Calculated properties

rock-salt BaS (space group Fm-3m), N substituting for S, 25% N by PBE+D3 -> M_tot per cell 1 Bohr magnetons, highest spin moment of any atom 0.332 Bohr magnetons